DFT results

Crystal	Symmetry	Case	Functional	D(E) averaged from about 0.4 eV below to about 0.4 eV above E_F [states/eV per atom]
monoclinic Tl3La5	C2/c, #15	neutral antisite lanthanum on the thallium sublattice (next to 8 La and 2 Tl), 32-atom simulation cell	PBEsol	1.188
tetragonal BiScSe	P4/nmm, #129	-	PBEsol	0.487
hexagonal CoNb	P63/mmc, #194	neutral vacant niobium site (6-fold site), 36-atom simulation cell	rev-vdW-DF2	1.207
Ca5InGa2	I4/mcm	-	HSE06	0.530